Calculated properties

crystal  symmetry  system  method  calculated blueshift of the optical absorption onset from the electronic band gap [eV]  real part of the complex refractive index at 589 nm  optical anisotropy Δn (589 nm)
Cs4ZrTe3Se  Pnma, #62  gap: HSE06, wavelength: 589, thickness: 500  an independent-particle absorption spectrum (r²SCAN+rVV10, shifted to HSE06's gap)  0.01  2.26  0.065